Simulation summary

compound	space group	system	functional	remark	result
Fe3NiO5F	C2, no. 5	-	r2SCAN+U	-	mean atomic volume 10.2 A^3/atom
MnTaO4	I41md	-	r2SCAN+U	not an altermagnet	current spin polarization P (maximized over direction) 0.00 %; maximum altermagnetic spin splitting 0.00 eV; mean altermagnetic band splitting 0.000 eV
CuGe12Si16P3	P1	-	G0W0 from r2SCAN	-	minimum direct G0W0 band gap (r2SCAN starting point) 0.77 eV; E_g,dir − E_g (G0W0 on r2SCAN) 0.16 eV
Ca3LaZrNb3O12	Pc	-	r²SCAN	-	mean atomic volume 12.8 A^3/atom
L10 RhV	-	double counting: fixed, bands: pbesol, kelvin: 600	PBEsol+DMFT at 600 K with a fixed double counting, paramagnetic	-	DMFT bandgap E_g in the PM phase 0.0 eV; m*/m_band (DMFT) 1.34; Sommerfeld coefficient γ per formula unit from DMFT 7.2 mJ/(mol K²); largest long-lived local moment of the paramagnet along a single axis from dynamical mean-field theory 0.35 μ_B; largest equal-time local moment along one axis in DMFT 1.91 μ_B
Co3LiC	Pm-3m, no. 221	-	r²SCAN	-	mean atomic volume 10.6 A^3/atom
VTi3Li2N6	C2/m, no. 12	double counting: following, kelvin: 600	PBEsol+DMFT at 600 K, paramagnetic	-	DMFT bandgap E_g in the PM phase 0.0 eV; m*/m_band (DMFT) 1.20; Sommerfeld coefficient γ per formula unit from DMFT 7.5 mJ/(mol K²); largest long-lived local moment of the paramagnet along a single axis from dynamical mean-field theory 0.20 μ_B; largest equal-time local moment along one axis in DMFT 1.62 μ_B
Al2AuCr	P-3m1, no. 164	-	r²SCAN	the magnetic order is undecided	largest atom-resolved magnetic moment 2.74 μ_B; magnetisation μ_0M 0.00 T; absolute value of the spin polarization at E_F 0.00 %
Mn2Y2O3S2	I-4m2, no. 119	-	r²SCAN	-	net spin moment 0.00 μB per atom
Al8Fe4La	I4/mmm, no. 139	double counting: fixed, kelvin: 600	PBEsol+DMFT at 600 K with a fixed double counting	-	DMFT magnetic-ion character of the band-edge states (lesser of the two edge values, 0 if there is no gap or a broad band defines it) 0.00 %
Mg4Y2C3Se	P2_1/c, no. 14	-	r2SCAN+rVV10	-	ρ 3.47 g/cm^3; formation energy ΔE_cp relative to the most competing phases 63 meV atom⁻¹; cohesive energy per atom 4.70 eV atom⁻¹; total DOS at the Fermi energy 0.26 per eV per atom
(301)-oriented W4TiSi3 surface	I4/mcm, no. 140	-	r²SCAN	-	work function φ 4.36 eV
Fe3Mn	Fm-3m, no. 225	-	r²SCAN	-	ΔH_f 0.12 eV atom⁻¹
Mo2S7	P3, no. 143	-	r2SCAN+rVV10	-	relative mass taken up as O2 in the first step 30.7 %
MnS2	Pa-3	-	DFT-LDA	-	mean atomic volume 13.1 A^3/atom
InCu2BiTe4	P1, no. 1	-	r2SCAN+rVV10	-	ΔH_f -0.24 eV atom⁻¹
AlGeBi	Pmm2, no. 25	-	r2SCAN+rVV10	-	mean atomic volume 23.4 A^3/atom
WY2N4	P2_1/c, no. 14	-	r²SCAN	-	net spin moment 0.00 μB per atom
FeCuYSrO5	P4mm, no. 99	-	r2SCAN+U	-	ρ 5.58 g/cm^3; formation energy ΔE_cp relative to the most competing phases 10 meV atom⁻¹
HfScYSe5	C2/m, no. 12	-	r2SCAN+rVV10	-	mean atomic volume 26.4 A^3/atom
Nb2SiO7	P2_1, no. 4	-	r2SCAN+rVV10	-	net spin moment 0.00 μB per atom
In2Y3	P4/mbm, no. 127	-	r²SCAN	-	ΔH_f -0.54 eV atom⁻¹
Al2B	P-6m2, no. 187	-	r²SCAN	-	ρ 2.24 g/cm^3; formation energy ΔE_cp relative to the most competing phases 230 meV atom⁻¹; cohesive energy per atom 4.26 eV atom⁻¹; total DOS at the Fermi energy 0.20 per eV per atom
TaW2N5	Pca21	-	r²SCAN	-	computed direct gap E_g^dir 1.45 eV
TiCs2O3	Cmcm, no. 63	-	r2SCAN+U	-	net spin moment 0.00 μB per atom
Cu3AsP	P-3m1, no. 164	-	r2SCAN+rVV10	-	net spin moment 0.00 μB per atom
B26C	P-42m, no. 111	-	SCAN	-	net spin moment 0.00 μB per atom
Ga3MnLa	Pm-3m, no. 221	-	SCAN	-	mean atomic volume 20.1 A^3/atom
BeLiSbO4	Pnma, no. 62	-	r2SCAN+rVV10	-	shear modulus 111 GPa; modulus of elasticity in tension 268 GPa
Hf2MgO5	Cmcm, no. 63	-	r²SCAN	-	shear modulus 69 GPa; modulus of elasticity in tension 181 GPa
GaLiSi2As4	I-4, no. 82	-	r²SCAN	-	net spin moment 0.00 μB per atom
Ga3Ni6CoLi2	P-3m1, no. 164	-	r²SCAN	-	shear modulus 57 GPa; modulus of elasticity in tension 153 GPa